Computed values

r2SCAN+rVV10 run on P₂Te₃ (#10), without spin polarization finished: volume per atom = 28 A^3/atom
r2SCAN run on thorium vanadium nitride (ThVN₃) (#221) finished: volume per atom = 11 A^3/atom
r2SCAN+rVV10 run on gold vanadium selenide (AuVSe₃) (#2) (remark: the magnetic order is undecided) finished: maximum magnetic moment on an individual atom = 1.52 Bohr magnetons, magnetization = 0.10 T, Fermi-level spin polarization magnitude = 23 %
r2SCAN run on scandium ruthenium molybdenum oxide (ScRuMoO₆) (#113) finished: density = 5.57 g/cm³, energy relative to competing phases = 67 meV/atom, E_coh = 5.93 eV/atom, DOS at EF = 0.22 per eV per atom
r2SCAN+rVV10 run on YMg₂O₂(PO₄) (#2) finished: volume per atom = 11 A^3/atom
r2SCAN+U run on SrV2O5 (C2/c) finished: rigidity modulus = 38 GPa, Young's modulus E = 101 GPa
r2SCAN run on FeAl₂ intermetallic (#70), without spin polarization finished: density = 4.85 g/cm³, E_coh = 4.13 eV/atom
HSE06 run on Na3CaY3Te7 (R3m) finished: calculated smallest valence-to-conduction band separation at the same k-point = 1.67 eV, calculated Eg^SOC = 0.73 eV